Task: estimate the DFT-r2SCAN result for CdPb5Se3Te3 (P3m1).
Answer: E_form -0.46 eV atom⁻¹